Formula	Symmetry	System	Theory	Result
rhombohedral ordered Mg0.4Cd0.6Se	R-3m, rhombohedral	+5.4% [1-100]/[11-20] shear strain	r²SCAN	frequency of the lowest Γ-point optical mode (negative values denote imaginary frequencies) 36.06 1/cm
tetragonal ZnGa6SnN8	P-42m, tetragonal	-	PET-OMat-S (machine-learned potential)	frequency of the lowest Γ-point optical mode (negative values denote imaginary frequencies) 123.6 1/cm; average κL at 300 K 56.27 W m⁻¹ K⁻¹; 300 K lattice thermal conductivity (LTC) transverse to the c axis 58.11 W m⁻¹ K⁻¹; lattice thermal conductivity parallel to c (300 K) 52.59 W m⁻¹ K⁻¹; orientation-averaged phonon thermal conductivity at 300 K for isotopically pure material 60.74 W m⁻¹ K⁻¹
tetragonal In2GaAl2As5	I-4m2, tetragonal	-	GGA-PBEsol	frequency of the lowest Γ-point optical mode (negative values denote imaginary frequencies) 46.23 1/cm
Hf2In2N	R-3m	-	PET-MAD-S 1.6 (machine-learned potential)	frequency of the lowest Γ-point optical mode (negative values denote imaginary frequencies) 61.09 1/cm